{"formula": "RhCdBi intermetallic", "sg": "F-43m, No. 216", "xc": "r²SCAN+rVV10, with independent particles", "k (film, λ = 248 nm)": 1.61, "film n at 248 nm": 1.95}